{"formula": "reaction Ru(EtCp)2(g) + 4 chd(g) → Ru(s) + 19/3 C6H6(g) + 6 H2(g)", "case": "chd: 1,3-cyclohexadiene", "xc": "CCSD(T) with measured sublimation enthalpies", "heat of reaction at 298 K (ΔH) [eV]": 0.18}
{"formula": "reaction MoO2(acac)2(g) + 2 SiH4(g) → Mo(s) + 2 Hacac(g) + 2 SiO(g) + 3 H2(g)", "case": "Hacac: acetylacetone (enol), acac: acetylacetonate", "xc": "CCSD(T) with measured sublimation enthalpies", "heat of reaction at 298 K (ΔH) [eV]": 2.15}